Calculations on GdRu2 (space group Fd-3m) with PBEsol (remark: not the ground state) yield a cell volume per atom of 17.4 A^3/atom.